crystal	symmetry	system	functional	surface energy [J/m2]
tetragonal CuMoTiHf	P4mm, tetragonal	(1 1 0) surface, thickness t = 6.9 Å	MACE-MPA-0 (machine-learned potential)	1.94
TaSn2	P6422	(0001) surface, 12.3 Å film	r2SCAN+SOC	1.25